According to GGA-PBEsol, N_C^{×} in Hf4C3N (space group Pm-3m) (32-atom cell) has a DOS near E_F (about ±0.4 eV) of 0.189 states/eV per atom.
According to LAK, Na2Li (space group P-3m1) has a DOS near E_F (about ±0.4 eV) of 0.433 states/eV per atom.
At the SCAN level, V_Nb^{×} in Nb2CSn MAX phase (32-atom cell) shows a DOS near E_F (about ±0.4 eV) of 0.490 states/eV per atom.
At the GGA-PBE level, Si substituting for P in TaNbAsP (space group Imm2) (11.1% Si) shows a DOS near E_F (about ±0.4 eV) of 0.265 states/eV per atom.
At the GGA-PBE level, V_Sb^{×} in LaSbTe (space group P4/nmm) (24-atom cell) (remark: doubtful) shows a DOS near E_F (about ±0.4 eV) of 0.291 states/eV per atom.
According to GGA-PBE, a neutral Mo vacancy in MoSiC2 (space group P63mc) (32-atom cell) has a DOS near E_F (about ±0.4 eV) of 0.368 states/eV per atom.
At the PBE+D3(BJ) level, NaAlTe2 (space group Amm2) shows a DOS near E_F (about ±0.4 eV) of 0.353 states/eV per atom.
According to GGA-PBEsol, Ta2NbC3 (space group C2/m) has a DOS near E_F (about ±0.4 eV) of 0.319 states/eV per atom.
According to LDA, B_C (site 2 of 2) in Si2CGe (space group P3m1) (12.5% B) (remark: doubtful) has a DOS near E_F (about ±0.4 eV) of 0.125 states/eV per atom.
According to r²SCAN, V_Rh^{×} in C15 CaRh2 (24-atom cell) has a DOS near E_F (about ±0.4 eV) of 0.825 states/eV per atom.
According to optB88-vdW, P substituting for S (next to 2 Nb and 1 W) in NbWS2Se2 (space group Cm) (1 in 12) has a DOS near E_F (about ±0.4 eV) of 0.457 states/eV per atom.
At the GGA-PBEsol level, V_C^{×} (next to 1 Mo, 3 Ta and 2 W) in Ta2WMoC4 (space group Amm2) (24-atom cell) shows a DOS near E_F (about ±0.4 eV) of 0.478 states/eV per atom.
At the GGA-PBE level, Mo_Ti in Ti2CGe MAX phase (space group P63/mmc) (1 in 16) (remark: doubtful: the average over energy may be far from the value at the Fermi level itself, and can even change the other way) shows a DOS near E_F (about ±0.4 eV) of 0.441 states/eV per atom.
According to GGA-PBEsol, a neutral Pt vacancy in Pt2Sn3 (space group P63/mmc) (30-atom cell) (remark: doubtful) has a DOS near E_F (about ±0.4 eV) of 0.315 states/eV per atom.
According to LAK, Tc (space group Fm-3m) has a DOS near E_F (about ±0.4 eV) of 0.967 states/eV per atom.
At the GGA-PBE level, TaRuN (space group P4/nmm) shows a DOS near E_F (about ±0.4 eV) of 0.687 states/eV per atom.
According to GGA-PBEsol, V_B^{×} in Re2AlB2 (space group Cmmm) (25-atom cell) has a DOS near E_F (about ±0.4 eV) of 0.302 states/eV per atom.
At the GGA-PBE level, Co_Ru in RuIrSi4 (space group P4/mmm) (1 in 4) shows a DOS near E_F (about ±0.4 eV) of 0.473 states/eV per atom.
According to rev-vdW-DF2, NbWTe4 (space group P-6m2) (remark: doubtful: the average over energy may be far from the value at the Fermi level itself, and can even change the other way) has a DOS near E_F (about ±0.4 eV) of 0.476 states/eV per atom.
At the r2SCAN+SOC level, Sn_Ge (site 2 of 3) in ordered WGe0.75Si1.25 (space group Amm2) (1 in 6) shows a DOS near E_F (about ±0.4 eV) of 0.156 states/eV per atom.
According to r2SCAN+rVV10, Ga_i^{×} in Ga3PSb2 (space group P3m1) (24-atom cell) has a DOS near E_F (about ±0.4 eV) of 0.125 states/eV per atom.
According to RPBE, V_Zr^{×} (next to 1 C and 5 N) in Zr3CN2 (space group I4/mmm) (30-atom cell) has a DOS near E_F (about ±0.4 eV) of 0.227 states/eV per atom.
According to GGA-PBEsol, Pd2Si (space group P31m) has a DOS near E_F (about ±0.4 eV) of 0.198 states/eV per atom.
At the r²SCAN level, a neutral C-on-Si antisite (site 2 of 4) in MoSi4C5 (space group P3m1) (40-atom cell) (remark: doubtful: the average over energy may be far from the value at the Fermi level itself, and can even change the other way) shows a DOS near E_F (about ±0.4 eV) of 0.206 states/eV per atom.
At the PBEsol+SOC level, the (11-20) surface of alpha-Zr (space group P63/mmc) (9.6 Å film) shows a DOS near E_F (about ±0.4 eV) of 1.442 states/eV per atom.
At the LAK level, Cr_W in WMo2 (space group P-3m1) (16.7% Cr) shows a DOS near E_F (about ±0.4 eV) of 0.507 states/eV per atom.
At the PBE+SOC level, Ga2AlN2As (space group P3m1) shows a DOS near E_F (about ±0.4 eV) of 0.169 states/eV per atom.
At the PBE+SOC level, Au_Ni in YNi2B2C (space group I4/mmm) (25% Au) shows a DOS near E_F (about ±0.4 eV) of 0.458 states/eV per atom.
According to GGA-PBEsol, a neutral Si vacancy (5-fold site) in BaPtSi3 (space group I4mm) (25-atom cell) has a DOS near E_F (about ±0.4 eV) of 0.332 states/eV per atom.
According to GGA-PBEsol, As_S in Cd3S2Se (space group I4/mmm) (25% As) has a DOS near E_F (about ±0.4 eV) of 0.324 states/eV per atom.
At the GGA-PBE level, ZrNb3B8 (space group P6/mmm) shows a DOS near E_F (about ±0.4 eV) of 0.312 states/eV per atom.
At the GGA-PBEsol level, a neutral B interstitial in MoPt2Si3 (space group Pmc21) (24-atom cell) shows a DOS near E_F (about ±0.4 eV) of 0.307 states/eV per atom.